Task: estimate the PBE0-D3(BJ) on r2SCAN+rVV10 geometries result for the reaction Si-H + H2 → Si-H + H2 of one molecule with one Si-H bond in a-SiCN:H with 39 at.% H (modeled as Si36N22C28H54) (local environment of one typical 1.5 Å bond: 1 H, 1 N and 2 C around the attacked Si, 1 Si on the leaving H) (remark: not checked against measurements; the glass is a bond-switching model).
Answer: encounter complex energy relative to the infinitely separated molecule and glass -0.12 eV

Task: estimate the r2SCAN+rVV10 result for the reaction Si-CH3 + HF → Si-F + CH4 of one molecule with one Si-CH3 bond in porous organosilica glass (SiCOH) with Me/Si = 2/3 (simulation cell: Si27C18O45H54) (a single typical 1.84 Å bond between the attacked Si (bound to 3 O, 1 C) and the leaving C (bound to 3 H, 1 Si, angles to the bond 111°, 111°, 111°)) (remark: not checked against measurements; the glass is a bond-switching model).
Answer: encounter complex energy relative to the infinitely separated molecule and glass -0.34 eV